HfSiO4 (hafnium silicate) (I41/amd), boron at the oxygen position (B_O) by DFT-r2SCAN => net atomic charge of B from Bader analysis, defect charge state +5 2.43 e, net atomic charge of B from Bader analysis, defect charge state +3 1.60 e, net atomic charge of B from Bader analysis, defect charge state +2 0.42 e, net atomic charge of B from Bader analysis, defect charge state +1 -0.15 e, net atomic charge of B from Bader analysis, defect charge state 0 -0.89 e, net atomic charge of B from Bader analysis, defect charge state -1 -1.52 e
trigonal tellurium (P3121), zinc interstitial (Zn_i) by DFT-HSE06 (remark: an unsure finite-size correction; a lower state may be missing; spin-orbit coupling matters here, and is left out; this method missed its lab check) => transition level ε(0/2+) measured from the VBM 0.36 eV, transition level ε(0/2+) measured down from the CBM 0.37 eV
polar orthorhombic (Pca21) HfO2 with La on 12.5% of the cation sites and compensating vacancies on 3.12% of the O sites, stress-free, one quasi-random Hf28La4O62 cell, single domain, axis 1 the long one and 3 along the polarization as counted from fluorite by DFT-r2SCAN (remark: not checked against measurements) => piezoelectric modulus e33 -0.30 C m⁻², piezoelectric modulus e31 -1.28 C m⁻², piezoelectric modulus e32 -1.15 C m⁻², piezoelectric modulus e15 -0.20 C m⁻², piezoelectric modulus e24 0.58 C m⁻²
reaction Rh(CH2CHCHCH2)(Cp)* → Rh(CH2CHCHCH)(Cp)* + H* on Rh(111) by rev-vdW-DF2 (remark: this method missed its lab check; DFT didn't follow the whole path) => barrier height from the adsorbed reactant to the transition state 0.63 eV, apparent activation energy relative to the gas-phase reactant -2.21 eV
Si3H8(a) + I(a) → SiH3SiH2SiH2(a) + HI(a) on Mo3Si(110) (Si-terminated) by harmonic transition-state theory on optB88-vdW//rev-vdW-DF2 (remark: the same calculation in rev-vdW-DF2 missed its lab check on barriers; an adsorbate has partly split) => log10 of the reverse rate constant in s⁻¹ at 300 °C, per site at unit coverages 10.1
non-crystalline In–Ga–Zn oxide with [In]:[Ga]:[Zn] = 2:1:2, O atom (bonded to 2 In and 1 Zn; 3.19 Å from the defect) at interstitial H (charge -1; as a hydroxyl; nearest metals Zn at 2.6 Å, In at 2.7 Å, In at 2.7 Å, In at 2.8 Å and Zn at 3.0 Å) by LAK on r2SCAN geometries (remark: such values missed their lab check; a learned potential made the glass; metals trap two of the electrons, and in HSE06 such forms are almost never as stable as charge +1; includes a lasting rearrangement of the glass; the sign means little, as η is near 1) => ¹⁷O quadrupolar coupling constant C_Q -4.93 MHz
gas-phase reaction B(CH2SiMe3)Cl2 → BCl2 + CH2SiMe3 by CCSD(T)//PBE0-D3(BJ) (remark: not checked against measurements) => ΔH_diss(298 K) of the bond 449.5 kJ mol⁻¹
substitutional Cu at the Si site 0.6 Å below the Co/Si-terminated CoSi(100) surface by rev-vdW-DF2 => height h of Cu above the top atoms of the bare surface -0.63 Å, distance of Cu from the ideal lattice position 0.04 Å, Cu–Co nearest-neighbour distance 2.38 Å, Cu–Si nearest-neighbour distance 2.58 Å, atoms-in-molecules (AIM) charge of copper 0.02 e, maximum host-atom displacement Δr_max 0.15 Å
the gas-phase reaction WO2 → WO + O by r2SCAN-D4//PBE0-D3(BJ) (remark: not checked against measurements; spin-orbit coupling is treated only roughly; a ground state's spin is unsure) => ΔH_diss(298 K) of the bond 706.6 kJ mol⁻¹
amorphous InGaZnO4, In atom (bonded to 5 O; to 4 O without the defect; 3.68 Å from the defect) at interstitial H (charge -1; as H on metal; nearest metals Ga at 1.8 Å, In at 1.9 Å, Ga at 2.7 Å, Zn at 3.0 Å and In at 3.1 Å) by DFT-r2SCAN (remark: such values missed their lab check, which had only other elements; a learned potential made the glass; usually not the lowest form at this charge) => ¹¹⁵In nuclear quadrupole coupling constant (C_Q) -186 MHz, EFG tensor asymmetry 0.80
gas-phase oxidative addition RhCp(CO) + CH3OH → RhH(CH3O)Cp(CO) by CCSD(T)//ωB97X-D3(BJ) (remark: the same calculation in ωB97M-V missed its lab check on transition metals' reaction enthalpies) => enthalpy of reaction at 298 K -55.8 kJ mol⁻¹
Si(111) whose top-layer Si atoms each carry one H, etch step (*Si)3SiH + HF(g) + H2O(g) → (*Si)3SiF + H2(g) + H2O(g) (HF replacing H, with H2O as the proton's relay), surface unit cell of 1.15 nm² by r2SCAN+rVV10 (remark: not checked against measurements) => joint adsorption energy of both molecules prior to reaction, with negative values for bound states -0.68 eV, reaction energy from the separated reactants to the separated products -1.02 eV, energy of the adsorbed products relative to the separated reactants, before desorption -1.27 eV, E_des of both gaseous products 0.25 eV
gaseous Al(N(CH3)2)3, N2 bath gas at 100 Pa, reactant at 10 Pa by unimolecular rate theory on CCSD(T)//PBE0-D3(BJ) (remark: the same calculation in ωB97M-V missed its lab check on main-group rates; the vapour is mostly oligomers, which may decompose faster; faster routes may be missing) => log10 of the total one-step unimolecular decomposition rate by way of monomers in s⁻¹ (100 °C) -19.3, log10 of the total one-step unimolecular decomposition rate by way of monomers in s⁻¹ (200 °C) -10.8, log10 of the total one-step unimolecular decomposition rate by way of monomers in s⁻¹ (300 °C) -5.3, log10 of the total one-step unimolecular decomposition rate by way of monomers in s⁻¹ (400 °C) -1.4, temperature at which the total one-step unimolecular decomposition rate by way of monomers reaches 0.01 s⁻¹ 385 °C
180° ferroelectric domain wall parallel to (010) in the polar orthorhombic (Pca2_1) phase of HfO2, tetragonal mode not reversed, polar layers shifted ½ cell, strain ⊥ P: -1.5% along a, 0% along b by r2SCAN+rVV10 (remark: not checked against measurements) => wall energy 404 mJ/m², barrier for the whole wall to move one step, with oxygen staying in its cation tetrahedron 129.7 mJ/m², zero-barrier field for whole-wall motion (T = 0 K, oxygen remaining in its tetrahedral cation cage) 6.2 MV/cm, ΔP across the domain wall with O confined to its cation tetrahedron 112.6 μC/cm2, wall-normal expansion 7 pm
a-In2O3, O atom (bonded to 3 In at 2.01 to 2.10 Å), pristine, quenched model 1 by HSE06 on r2SCAN geometries (remark: such values missed their lab check; a learned potential made the glass) => ¹⁷O quadrupolar coupling constant C_Q 6.66 MHz
non-crystalline In–Ga–Zn oxide with [In]:[Ga]:[Zn] = 2:1:3, In atom (bonded to 6 O; 3.68 Å from the defect) at interstitial H (charge -1; as H on metal; nearest metals Zn at 1.6 Å, Zn at 1.7 Å, In at 2.9 Å, In at 3.1 Å and Zn at 3.3 Å) by LAK on r2SCAN geometries (remark: such values missed their lab check, which had only other elements; a learned potential made the glass; usually not the lowest form at this charge; the sign means little, as η is near 1) => ¹¹⁵In nuclear quadrupole coupling constant (C_Q) -161 MHz
gaseous HfMe by PBE0-D3(BJ) (remark: spin-orbit coupling is treated only roughly) => Hf-C bond length (central atom to ligand) 2.134 Å, q_IAO of the central Hf 0.34 e, Q_Bader of the central Hf 0.55 e
6-atom W cluster supported on α-cristobalite SiO2(101) with a single-silanol density of 4.9 nm⁻², lowest-energy structure found, unreacted with the surface by HSE06+D3(BJ)//r2SCAN+rVV10 (remark: the same calculation in r2SCAN+rVV10 missed its lab check; may include a change of the surface itself; rests on an intact structure that is metastable against reacting with the surface) => per-atom dissociation energy of the supported cluster into isolated adatoms 4.17 eV, cohesive energy per atom of the adsorbed cluster, including its bonding to the surface, vs. free atoms (positive = bound) 4.56 eV, energy cost of dividing into two surface-bound clusters with 4 and 2 atoms 7.57 eV
an S vacancy near the interface of amorphous Al2O3 on monolayer MoS2, 1.5 Å into the monolayer MoS2 from interface 1, total charge +1, reaction: H in the S vacancy → the vacancy + H on a nearby anion by HSE06+D3(BJ) + transition-state theory with a kT/h prefactor (remark: one path at one site in one model; an end point may not be fully relaxed; not checked against measurements) => log10 of the zero-point-energy-corrected forward reaction frequency in Hz (s⁻¹) at 125 °C -10.1, log10 of the zero-point-energy-corrected forward reaction frequency in Hz (s⁻¹) at 400 °C -0.5
Ce-substituted Hf0.5Zr0.5O2 with the tetragonal P42/nmc structure and an Ce cation fraction of 6.25%, on a (111) polar-phase template at -1% epitaxial strain, in its own energetically favored orientation, one Hf15Zr15Ce2O64 quasirandom configuration by HSE06 on r2SCAN+rVV10 geometries (remark: not checked against measurements) => offset of the highest occupied level from that of the polar Pca2_1 film, aligned at the anions -0.17 eV, lowest unoccupied level relative to that of the polar Pca21 film, aligned at the anions 0.06 eV
free-standing (211) slab of antipolar orthorhombic (Pbca) Hf0.5Zr0.5O2 with 4 cation layers, indices based on a 10.0 × 5.2 × 5.1 Å unit cell, layered Hf/Zr ordering, bare surfaces by r2SCAN+rVV10 (remark: not checked against measurements) => surface energy per unit area (mean of both faces) 1.56 J m-2, relative energy with the bulk monoclinic (P21/c) phase set to zero 569.7 meV per cation, bulk energy of the parent phase with respect to monoclinic P21/c bulk 21.6 meV per cation, absolute vacuum-level difference between the two surfaces 0.03 eV
β-silicon nitride, nitrogen self-interstitial (N_i), charge 0, spin 1/2, about Cs symmetry, nucleus: Si with 4 N at 1.70 to 1.71 Å, 2.81 Å from the atom with the most spin by DD-PBE0 on HSE06 geometries (remark: the isotropic part lacks core polarization) => A_iso(²⁹Si) 18.3 MHz, axial component b of the ²⁹Si hyperfine tensor (A∥ = a + 2b) 0.29 MHz
anatase TiO2 (I41/amd), N on O's site next to N on O's site, in its lowest form at each charge by DD-r2SCAN (remark: the pair may not be bound; its two charges lie on unlike sites or axes; not checked against measurements) => transition level ε(2-/2+) measured from the VBM 3.06 eV, shift per unit pressure of the (+2/-2) defect level measured from the valence band edge, E_T − E_V -13 meV/GPa, d[E_C − ε(+2/-2)]/dP 11 meV/GPa
gas-phase dissociation NbMe → Nb + CH3 by CCSD(T)//ωB97X-D3(BJ) (remark: not checked against measurements) => bond strength (BDE, 0 K) 2.54 eV